First-principles data

- V3NiP2 (space group Pmc21): r2SCAN meta-GGA vanadium 3d occupation number per atom 4.1, centre of gravity of the occupied V 3d states with respect to the Fermi energy -2.26 eV, nickel 3d occupation number per atom 8.8, centre of gravity of the occupied Ni 3d states with respect to the Fermi energy -2.90 eV, phosphorus 3p occupation number per atom 3.8, centre of gravity of the occupied P 3p states with respect to the Fermi energy -5.38 eV
- AlIrZr (space group Amm2, no. 38): r2SCAN meta-GGA zirconium 4d occupation number per atom 3.0, centre of gravity of the occupied Zr 4d states with respect to the Fermi energy -2.27 eV, iridium 5d occupation number per atom 8.0, centre of gravity of the occupied Ir 5d states with respect to the Fermi energy -3.25 eV, aluminum 3p occupation number per atom 2.4, centre of gravity of the occupied Al 3p states with respect to the Fermi energy -3.49 eV
- GaMn₂Pt₉ (space group P4/mmm, no. 123): r2SCAN meta-GGA gallium 4p occupation number per atom 2.2, centre of gravity of the occupied Ga 4p states with respect to the Fermi energy -5.02 eV
- Ba₃CaO₉Rh₂ (space group C2/c, no. 15): r2SCAN meta-GGA barium 5p occupation number per atom 5.9, centre of gravity of the occupied Ba 5p states with respect to the Fermi energy -11.69 eV, rhodium 4d occupation number per atom 6.7, centre of gravity of the occupied Rh 4d states with respect to the Fermi energy -4.46 eV, oxygen 2p occupation number per atom 5.1, centre of gravity of the occupied O 2p states with respect to the Fermi energy -2.92 eV
- CoPSc (space group P2₁/m, no. 11): r2SCAN meta-GGA scandium 3d occupation number per atom 2.1, centre of gravity of the occupied Sc 3d states with respect to the Fermi energy -2.67 eV, cobalt 3d occupation number per atom 8.0, centre of gravity of the occupied Co 3d states with respect to the Fermi energy -1.97 eV, phosphorus 3p occupation number per atom 3.9, centre of gravity of the occupied P 3p states with respect to the Fermi energy -4.54 eV
- Cs₂F₆KV (space group R-3m, no. 166): r2SCAN+U cesium 5p occupation number per atom 5.9, barycentre of the filled part of the Cs 5p band referenced to the valence band edge Ev -7.87 eV, potassium 3p occupation number per atom 6.0, barycentre of the filled part of the K 3p band referenced to the valence band edge Ev -12.79 eV, vanadium 3d occupation number per atom 2.9, barycentre of the filled part of the V 3d band referenced to the valence band edge Ev -2.32 eV
- Be₂CsF₅ (space group P4₁32, no. 213): r2SCAN meta-GGA cesium 5p occupation number per atom 5.9, barycentre of the filled part of the Cs 5p band referenced to the valence band edge Ev -3.86 eV, fluorine 2p occupation number per atom 5.6, barycentre of the filled part of the F 2p band referenced to the valence band edge Ev -1.66 eV
- GdSb2O4I (space group P4/mmm): r2SCAN meta-GGA gadolinium 5d occupation number per atom 1.1, barycentre of the filled part of the Gd 5d band referenced to the valence band edge Ev -4.38 eV, gadolinium 4f occupation number per atom 7.1, barycentre of the filled part of the Gd 4f band referenced to the valence band edge Ev -3.69 eV, antimony 5s occupation number per atom 1.7, barycentre of the filled part of the Sb 5s band referenced to the valence band edge Ev -7.13 eV
- KSe₅Sr₂U (space group Immm, no. 71): r2SCAN+rVV10 potassium 3p occupation number per atom 6.0, barycentre of the filled part of the K 3p band referenced to the valence band edge Ev -14.13 eV, uranium 6d occupation number per atom 2.8, uranium 5f occupation number per atom 2.9, barycentre of the filled part of the U 5f band referenced to the valence band edge Ev -1.17 eV, selenium 4p occupation number per atom 4.8
- Y8As3PS3 (space group R-3m): r2SCAN meta-GGA yttrium 4d occupation number per atom 2.1, arsenic 4s occupation number per atom 1.5, centre of gravity of the occupied As 4s states with respect to the Fermi energy -11.29 eV, arsenic 4p occupation number per atom 3.9, centre of gravity of the occupied As 4p states with respect to the Fermi energy -3.16 eV, phosphorus 3p occupation number per atom 3.9
- ordered RbNa₀.₅Li₀.₅Te (space group Ibam, no. 72): r2SCAN+rVV10 rubidium 4p occupation number per atom 6.0, barycentre of the filled part of the Rb 4p band referenced to the valence band edge Ev -11.02 eV, tellurium 5s occupation number per atom 1.8, barycentre of the filled part of the Te 5s band referenced to the valence band edge Ev -9.21 eV, tellurium 5p occupation number per atom 5.3, barycentre of the filled part of the Te 5p band referenced to the valence band edge Ev -0.82 eV
- ordered Mn₃Ge₀.₅Si₀.₅ (space group P4/mmm, no. 123): r2SCAN meta-GGA silicon 3p occupation number per atom 3.3, centre of gravity of the occupied Si 3p states with respect to the Fermi energy -4.43 eV